First-principles data

According to transition-state theory on r²SCAN+rVV10, the reaction Si-N + HF → Si-F + H-N of one molecule with one Si-N bond in a-SiCN:H with 21 at.% H (modeled as Si₄₆N₃₂C₂₆H₂₈) (at one 1.77 Å bond picked for a low transition state, with the attacked Si bonded to 1 H and 3 N, and the leaving N to 3 Si at angles of 113° and 116° to the bond) (remark: not checked against measurements; the glass is a bond-switching model; this glass's gap and easiest reactions may be those of defects; may be several orders of magnitude too high; no tunnelling or back reaction) has a log₁₀ of the elementary-step rate constant in s⁻¹ once the molecule has reached the bond, at 25 °C of 7.1 and a log10(r/s⁻¹) for the per-bond rate r at 25 °C and an equilibrium gas pressure of 1 bar of 7.1.

At the RPBE + harmonic transition-state theory on rescaled rev-vdW-DF2 geometries and vibrations level, inward diffusion of H at the Rh(111) surface (the most weakly bound atom of an adsorbed layer of 14.2 H atoms/nm² (8 per cell), with the others left on the surface, from its most stable site on the surface to that up to 2.15 Å deep, no tunneling) (remark: not checked against measurements) shows a rate constant at 200 °C expressed as log₁₀(k/s⁻¹) of 4.8, a rate constant at 300 °C expressed as log₁₀(k/s⁻¹) of 6.2 and a rate constant at 400 °C expressed as log₁₀(k/s⁻¹) of 7.2.

At the transition-state theory on r²SCAN+rVV10 level, the reaction Si-H + H2O → Si-OH + H2 of one molecule with one Si-H bond in hydrogenated silicon-rich silicon nitride (SRN, a-SiN:H, H atomic fraction 13%) represented by Si₅₂N₅₆H₁₆ (at one 1.48 Å bond picked as typical, with the attacked Si bonded to 1 H, 2 N and 1 Si, and the leaving H to 1 Si) (remark: not checked against measurements; the glass is a bond-switching model; may be several orders of magnitude too high; no tunnelling or back reaction) shows a log₁₀ of the elementary-step rate constant in s⁻¹ once the molecule has reached the bond, at 25 °C of -10.6 and a log10(r/s⁻¹) for the per-bond rate r at 25 °C and an equilibrium gas pressure of 1 bar of -16.4.

According to r²SCAN+rVV10 + harmonic transition-state theory on rescaled rev-vdW-DF2 geometries and vibrations, outward diffusion of H at the Si-terminated MnP-type RhSi(011) surface (axes b < a < c, 1.3 H atoms/nm², from its most stable site 2.15 to 4.3 Å deep to that up to 2.15 Å deep, no tunneling) (remark: not checked against measurements) has a rate constant at 200 °C expressed as log₁₀(k/s⁻¹) of 8.5, a rate constant at 300 °C expressed as log₁₀(k/s⁻¹) of 9.3 and a rate constant at 400 °C expressed as log₁₀(k/s⁻¹) of 9.8.

At the rev-vdW-DF2 + harmonic transition-state theory level, F out-diffusion at Si-terminated CoSi₂(111) (the most weakly bound atom of an adsorbed layer of 4.0 F atoms/nm² (2 per cell), with the others left on the surface, from its most stable site 2.58 to 5.16 Å deep to that up to 2.58 Å deep) (remark: not checked against measurements; the thin clean slab is slightly more stable with its upper planes slid; a whole plane shifted sideways, so it may depend on the slab's size; the saddle leads to a state with a displaced host atom) shows a rate constant at 200 °C expressed as log₁₀(k/s⁻¹) of 9.3, a rate constant at 300 °C expressed as log₁₀(k/s⁻¹) of 9.9 and a rate constant at 400 °C expressed as log₁₀(k/s⁻¹) of 10.4.

At the transition-state theory on ωB97M(2)//PBE0-D3(BJ) with Lindemann falloff level, the gas-phase reaction CH3N(CH3)CH2CH2NCH2 → HN(CH3)2 + CH2CHNCH2 (remark: the same calculation in ωB97M-V missed its lab check on main-group rates) shows a common logarithm of the gas-phase rate coefficient in s⁻¹ at 300 °C, N₂ pressure 100 Pa of -8.0.

According to RPBE + harmonic transition-state theory on rescaled rev-vdW-DF2 geometries and vibrations, inward transport of sulfur atoms at the (111)-oriented iridium surface (1.7 S atoms/nm², from its most stable site on the surface to that up to 2.15 Å deep) (remark: not checked against measurements) has a rate constant at 200 °C expressed as log₁₀(k/s⁻¹) of -31.1, a rate constant at 300 °C expressed as log₁₀(k/s⁻¹) of -23.4 and a rate constant at 400 °C expressed as log₁₀(k/s⁻¹) of -18.1.

At the transition-state theory on r²SCAN+rVV10 level, the reaction Si-H + HCl → Si-Cl + H2 of one molecule with one Si-H bond in a-SiCN:H with 39 at.% H (modeled as Si₃₆N₂₂C₂₈H₅₄) (at one 1.5 Å bond picked for a low product, with the attacked Si bonded to 1 H, 1 N and 2 C, and the leaving H to 1 Si) (remark: not checked against measurements; the glass is a bond-switching model; may be several orders of magnitude too high; no tunnelling or back reaction) shows a log₁₀ of the elementary-step rate constant in s⁻¹ once the molecule has reached the bond, at 25 °C of -9.0 and a log10(r/s⁻¹) for the per-bond rate r at 25 °C and an equilibrium gas pressure of 1 bar of -9.3.

According to transition-state theory on r²SCAN+rVV10, the reaction Si-N + H2 → Si-H + H-N of one molecule with one Si-N bond in amorphous SiOCN with 11% H (modelled as Si40O40N18C10H14) (at one 1.77 Å bond picked as typical, with the attacked Si bonded to 1 O, 2 N and 1 C, and the leaving N to 3 Si at angles of 107° and 122° to the bond) (remark: not checked against measurements; the glass is a bond-switching model; may be several orders of magnitude too high; the attacked bond doesn't fully break; no tunnelling or back reaction) has a log₁₀ of the elementary-step rate constant in s⁻¹ once the molecule has reached the bond, at 25 °C of -6.2 and a log10(r/s⁻¹) for the per-bond rate r at 25 °C and an equilibrium gas pressure of 1 bar of -37.1.

According to transition-state theory on r²SCAN+rVV10, the reaction Si-CH3 + NH3 → Si-NH2 + CH4 of one molecule with one Si-CH3 bond in hydrogenated amorphous silicon carbide (SiC:H) with 42% H (modelled as Si40C44H60) (at one 1.88 Å bond picked as typical, with the attacked Si bonded to 4 C, and the leaving C to 3 H and 1 Si at angles of 106°, 108° and 120° to the bond) (remark: not checked against measurements; the glass is a bond-switching model; may be several orders of magnitude too high; no tunnelling or back reaction) has a log₁₀ of the elementary-step rate constant in s⁻¹ once the molecule has reached the bond, at 25 °C of -28.8 and a log10(r/s⁻¹) for the per-bond rate r at 25 °C and an equilibrium gas pressure of 1 bar of -37.2.

According to transition-state theory on r²SCAN+rVV10, the reaction B-C + NH3 → B-NH2 + H-C of one molecule with one B-C bond in a-SiBCN containing 8 at.% H (Si₂₈B₂₄N₅₄C₈H₁₀ cell) (at one 1.72 Å bond picked for a low transition state, with the attacked B bonded to 1 N and 2 C, and the leaving C to 4 B at angles of 87°, 109° and 119° to the bond) (remark: not checked against measurements; the glass is a bond-switching model; this glass's gap and easiest reactions may be those of defects; may be several orders of magnitude too high; no tunnelling or back reaction) has a log₁₀ of the elementary-step rate constant in s⁻¹ once the molecule has reached the bond, at 25 °C of -3.3 and a log10(r/s⁻¹) for the per-bond rate r at 25 °C and an equilibrium gas pressure of 1 bar of -3.3.

According to transition-state theory on r²SCAN-D4//PBE0-D3(BJ) with Lindemann falloff, the gas-phase reaction Cu(iPr-amd) → Cu(CH3) + CH3CH(CH3)NC(CH3)NCHCH3 (iPr-amd: N,N'-diisopropylacetamidinate) (remark: the same calculation in ωB97M-V missed its lab check on main-group rates; the saddle lies below the separated products) has a common logarithm of the gas-phase rate coefficient in s⁻¹ at 300 °C, N₂ pressure 100 Pa of 6.2.

According to r²SCAN+rVV10 + harmonic transition-state theory on rescaled rev-vdW-DF2 geometries and vibrations, migration of the Cl atom deeper into RuAl at its Al-terminated (100) surface (1.4 Cl atoms/nm², from its most stable site up to 2.15 Å deep to that 2.15 to 4.3 Å deep) (remark: not checked against measurements; a host atom moved far off its site; the saddle leads to a state with a displaced host atom) has a rate constant at 200 °C expressed as log₁₀(k/s⁻¹) of -2.4, a rate constant at 300 °C expressed as log₁₀(k/s⁻¹) of 0.2 and a rate constant at 400 °C expressed as log₁₀(k/s⁻¹) of 2.0.

According to RPBE + harmonic transition-state theory on rescaled rev-vdW-DF2 geometries and vibrations, fluorine diffusion from below toward the Al(111) surface (2.0 F atoms/nm², from its most stable site 2.15 to 4.3 Å deep to that up to 2.15 Å deep) (remark: not checked against measurements) has a rate constant at 200 °C expressed as log₁₀(k/s⁻¹) of 6.5, a rate constant at 300 °C expressed as log₁₀(k/s⁻¹) of 7.6 and a rate constant at 400 °C expressed as log₁₀(k/s⁻¹) of 8.3.

At the transition-state theory on r²SCAN+rVV10 level, the reaction Hf-O + H2 → Hf-H + H-O of one molecule with one Hf-O bond in amorphous HfO2 (at one 1.91 Å bond picked for a low product, with the attacked Hf bonded to 6 O, and the leaving O to 2 Hf at an angle of 140° to the bond) (remark: not checked against measurements; a learned potential made the glass; other bonds change too; the search is unsure in glasses with a metal; includes the molecule's move from another atom, where it may react more easily; the attacked bond doesn't fully break; no tunnelling or back reaction) shows a log₁₀ of the elementary-step rate constant in s⁻¹ once the molecule has reached the bond, at 400 °C of 6.9 and a log₁₀ of the elementary-step rate constant in s⁻¹ once the molecule has reached the bond, at 900 °C of 9.4.

According to transition-state theory on r²SCAN+rVV10, the reaction Si-O + H2O → Si-OH + H-O of one molecule with one Si-O bond in amorphous Si4O5N2 (at one 1.65 Å bond picked for a low transition state, with the attacked Si bonded to 2 O and 2 N, and the leaving O to 2 Si at an angle of 91° to the bond) (remark: not checked against measurements; a learned potential made the glass; may be several orders of magnitude too high; the highest of 2 saddles; no tunnelling or back reaction) has a log₁₀ of the elementary-step rate constant in s⁻¹ once the molecule has reached the bond, at 25 °C of 10.0 and a log10(r/s⁻¹) for the per-bond rate r at 25 °C and an equilibrium gas pressure of 1 bar of 5.4.